First-principles data

r²SCAN+rVV10 shifted to the HSE06 gap gives RbFeS2 (No. 71) an index of refraction along a at a wavelength of 589 nm of 2.70, a RI at 589 nm (along b) of 2.46 and a refractive index nc at 589 nm of 2.30. DFT-r2SCAN gives Ca3Pt2Ga3 (No. 63) an average volume of calcium atoms by Bader partitioning of 14.4 Å³, an average volume of platinum atoms by Bader partitioning of 30.1 Å³ and an average volume of gallium atoms by Bader partitioning of 23.3 Å³. r²SCAN shifted to the HSE06 gap predicts that SrTi2O5 (C2) has a refractive index n at 26° from [100] (λ = 589 nm) of 2.17, a refractive index at 13° from [001] at a wavelength of 589 nm of 2.19 and a RI at 589 nm (along b) of 2.21. DFT-r2SCAN predicts that CaFeSi2 (No. 11) has a (ρλ)_max (worst transport axis) of 54.2 ×10⁻¹⁶ Ω m².